CsTlO2 (R-3m) by HSE06 => unit-cell edge length a 3.534 angstrom, c 20.12 angstrom, crystallographic density Dx 8.450 g/cc, avg. NN distance rNN 2.505 angstrom, shortest nearest-neighbor distance 2.335 angstrom; vs experiment: a = 3.39, c = 20.8 Å (α-NaFeO2 type)
Nb2CuAl3 (R-3m) by r²SCAN => unit-cell edge length a 5.125 angstrom, c 11.93 angstrom
ordered Sn0.6Ge0.4S0.4Se1.6 (P-3m1) by rVV10 => unit-cell edge length a 3.840 angstrom, c 29.11 angstrom
Sc4Ir2Au (R-3m) by r²SCAN => unit-cell edge length a 4.586 angstrom, c 22.17 angstrom
Pd7GaAs2Te2 (I4/mmm), Se_Te, 1 in 4 by r²SCAN => unit-cell edge length a 3.905 angstrom, c 29.18 angstrom, mean distance between the dopant and its 5 nearest neighbours 2.734 angstrom, lattice volume change on a per-atom basis -1.281 %
RuPtNi3Al5 (P4mm) by r²SCAN => unit-cell edge length a 2.963 angstrom, c 14.36 angstrom
Rb2NaInI4 (P2/m), Tl_In, 1 in 4 by HSE06 => unit-cell edge length a 8.722 angstrom, lattice parameter b 5.026 angstrom, c 8.755 angstrom, mean distance between the dopant and its 6 nearest neighbours 3.526 angstrom, lattice volume change on a per-atom basis 0.154 %
Rb2PdCl3I (Amm2) by HSE06 => unit-cell edge length a 4.512 angstrom, lattice parameter b 11.27 angstrom, c 10.04 angstrom, crystallographic density Dx 3.323 g/cc, avg. NN distance rNN 2.674 angstrom, shortest nearest-neighbor distance 2.314 angstrom
Au2AgIn2Sn (P-4m2) by r²SCAN => unit-cell edge length a 4.669 angstrom, c 6.376 angstrom
FeSi-type PdAl, Si_Al, 1 in 16 by r²SCAN => unit-cell edge length a 4.858 angstrom, mean distance between the dopant and its 7 nearest neighbours 2.562 angstrom, lattice volume change on a per-atom basis -0.382 %
Fe6PtPdNi2 (P4mm), Cr substituting for Fe (site 3 of 6), 8.33% Cr by PBEsol (remark: doubtful) => unit-cell edge length a 2.645 angstrom, c 17.13 angstrom, mean distance between the dopant and its 12 nearest neighbours 2.594 angstrom, lattice volume change on a per-atom basis 0.007 %
In2Ga4PSb5 (P3m1) by r²SCAN => unit-cell edge length a 4.347 angstrom, c 21.60 angstrom